DFT results

formula & method & energy from the start [eV] \\
\hline
Si: silicon with 1 Al added and 3 Si removed, in charge state +1, structure 67ad53 & r²SCAN & -0.51 \\